{"compound": "polar o-phase (Pca21) HfO2 (001) film with 6 layers of metal ions and vacuum on both sides", "system": "1×2 slab, polar c axis, OH⁻ and H⁺ adsorbed on the positive and negative faces respectively (2 each), 1 Ca-for-Hf substitution and 1 O vacancy, counts per 52 Å² cell, dopants mid-slab", "method": "r²SCAN+rVV10", "remark": "not checked against measurements", "solution energy (taking up rock-salt CaO and giving off monoclinic HfO2) [eV per Ca]": 0.017}